Simulation summary

PET-OMAD-S (machine-learned potential) predicts that Al2B3N4Sb (space group Imm2) has a lowest Γ-point phonon frequency excluding acoustic modes (imaginary reported as negative) of 56.81 cm-1.